DFT results

[DFT-r2SCAN] monoclinic GeNb₉O₉Br₂₀F in #8: ρ = 4.49 g/cm3, signed distance to the hull of all other phases (positive above) = 27 meV per atom, cohesive energy of the solid = 4.58 eV/atom
[DFT-r2SCAN] rhombohedral Ag₃InO₆ in #166: ρ = 5.77 g/cm3, cohesive energy of the solid = 3.19 eV/atom
[DFT-r2SCAN] MgTiVN3 in P63mc: ρ = 4.96 g/cm3, signed distance to the hull of all other phases (positive above) = 34 meV per atom, cohesive energy of the solid = 5.70 eV/atom, electronic DOS g(EF) = 0.03 per eV per atom
[DFT-r2SCAN] monoclinic NaAu₃Hf₂O₆ in #12: ρ = 10.10 g/cm3, signed distance to the hull of all other phases (positive above) = 81 meV per atom, cohesive energy of the solid = 5.55 eV/atom
[DFT-r2SCAN] orthorhombic HgZn₃O₄ in #31: ρ = 7.33 g/cm3, signed distance to the hull of all other phases (positive above) = 54 meV per atom, cohesive energy of the solid = 3.30 eV/atom
[r2SCAN+rVV10] triclinic PbAl₉P₉Te₂S₃₆ in #1: ρ = 2.48 g/cm3, signed distance to the hull of all other phases (positive above) = 35 meV per atom, cohesive energy of the solid = 3.87 eV/atom
[DFT-HSE06] triclinic Y₃Cu₈MgO₁₆ in #1: ρ = 5.91 g/cm3, signed distance to the hull of all other phases (positive above) = 63 meV per atom
[DFT-r2SCAN] monoclinic LiGe in #10: ρ = 4.24 g/cm3, signed distance to the hull of all other phases (positive above) = 51 meV per atom, cohesive energy of the solid = 2.98 eV/atom, electronic DOS g(EF) = 0.23 per eV per atom [observed: LiGe (I41/a): density = 3.75 g/cm³]